tetragonal double perovskite Sr2CaWO6, O vacancy, 4e (0, 0, 0.27) / r2SCAN with HSE06 band edges (remark: further charges may be stable; The perfect crystal gains by a distortion that a defect or a carrier set off in another calculation, so it is probably unstable at 0 K, and these numbers are for the undistorted form) / no. of unpaired e⁻ (charge +2): 0.00 / no. of unpaired e⁻ (charge +1): 1 / no. of unpaired e⁻ (charge 0): 0.00
Si (elemental silicon), Cr-B pair (Cr_i–B_Si) / hybrid DFT (HSE06) / complex binding energy (energy released on pairing) for p-type limit, EF = Ev: 0.59 eV / complex binding energy (energy released on pairing) for EF = Ev + Eg/2: 0.51 eV / complex binding energy (energy released on pairing) for n-type limit, EF = Ec: 0.51 eV / complex binding energy (energy released on pairing) for neutral pair from neutral constituents: 1.65 eV
Ga2S3 (digallium trisulfide) (Imm2), Mg replacing Ga / r2SCAN with HSE06 band edges / no. of unpaired e⁻ (charge +1): 0.00 / no. of unpaired e⁻ (charge 0): 1 / no. of unpaired e⁻ (charge -1): 0.00
ordered Cd0.75Zn0.25Se (P-43m), (110) surface plane, CdZnSe2 termination above Se, from the bulk band edges / hybrid DFT (HSE06) / CBM depth below vacuum: 4.63 eV
orthorhombic Sb2Se3 (Pnma), Se on Sb's site, site 4c at 0.03 0.25 0.17 / r2SCAN+rVV10 with HSE06 band edges (remark: further charges may be stable) / no-phonon line energy for electron trapping by the defect in charge state +1: 0.86 eV / lattice reorganization energy λ (e⁻ capture, initial q = +1): 0.70 eV / mean energy of the phonons coupled to electron capture by a center of charge +1: 11 meV / lower limit on the Huang–Rhys factor for electron capture by a center of charge +1: 61.9 / classical CC-diagram barrier to nonradiative electron trapping by a defect of charge +1: 0.01 eV
3C-carborundum, vacancy-Al pair (V_Si–Al_Si) / DFT (r2SCAN) (remark: Al_Si–v_Si(-1) can rearrange into a lower defect; Al_Si–v_Si can rearrange into a lower defect) / ε(-1/-2) − Ev: 1.38 eV
Ge (germanium), P-As pair (P_Ge–As_Ge) / hybrid DFT (HSE06) / μ_spin(q = +2): 0 μ_B / μ_spin(q = +1): 1 μ_B / μ_spin(q = 0): 0 μ_B
AgGaGeSe4 (I-4), (001) surface plane, a half-occupied layer of Ge termination above 2 Se, from the bulk band edges / hybrid DFT (HSE06) / CBM depth below vacuum: 3.91 eV
MgBeS2 (I-42d), F on S's site / r2SCAN with HSE06 band edges / no. of unpaired e⁻ (charge +1): 0.00 / no. of unpaired e⁻ (charge 0): 1 / no. of unpaired e⁻ (charge -1): 0.00
BaSr2As2 (P-3m1), Ba self-interstitial, under the most favorable growth conditions for the defect / r2SCAN+rVV10 with HSE06 band edges (remark: further charges may be stable) / ΔEf(q = +2) with the Fermi energy at the VBM: -1.15 eV / ΔEf(q = +1) with the Fermi energy at the VBM: 0.69 eV / ΔEf(q = 0) with the Fermi energy at the VBM: 2.67 eV
rock-salt ScBi (Fm-3m), (110) surface, ending in half a plane of ScBi over ScBi / r2SCAN+rVV10 / mean tensile surface stress (τ11 + τ22)/2: 0.8 N/m
AgCuIn2Te4 (I-4), (101) surface, ending in Ag over Te, from the bulk band edges / r2SCAN+rVV10 / CBM depth below vacuum: 4.50 eV
monoclinic hafnium(IV) oxide (P21/c), Mo interstitial defect / hybrid DFT (HSE06) (remark: further charges may be stable) / no-phonon line energy for electron trapping by the defect in charge state +3: 2.92 eV / lattice reorganization energy λ (e⁻ capture, initial q = +3): 1.75 eV / mean energy of the phonons coupled to electron capture by a center of charge +3: 47 meV / classical CC-diagram barrier to nonradiative electron trapping by a defect of charge +3: 0.20 eV / PL peak position for radiative electron capture by the +3 charge state: 1.17 eV / PL FWHM (300 K, electron capture, initial charge +3): 0.79 eV
Ba2Mg17 (R-3m), (11-20) surface plane, a half-occupied layer of Mg termination above Mg and, on the other side, a half-occupied layer of Mg termination above Ba2Mg5 / DFT (r2SCAN) / γ_avg: 0.74 J/m^2 / mean surface stress (fxx + fyy)/2 (tension positive): 0.3 N/m
mazorite (tribasic barium phosphate), N replacing O, lattice site 18h, frac. coords 0.15 0.85 0.57, in the growth limit where the defect forms most readily / r2SCAN with HSE06 band edges / ΔEf(q = +1) with the Fermi energy at the VBM: 0.69 eV / ΔEf(q = 0) with the Fermi energy at the VBM: 1.93 eV / ΔEf(q = -1) with the Fermi energy at the VBM: 4.75 eV
K2Pb(OH)6 (potassium hexahydroxyplumbate) (R-3), Ba replacing K, in equilibrium with the host's decomposition products / r2SCAN with HSE06 band edges / ΔEf(q = +1) with the Fermi energy at the VBM: -2.49 eV / ΔEf(q = -1) with the Fermi energy at the VBM: 3.90 eV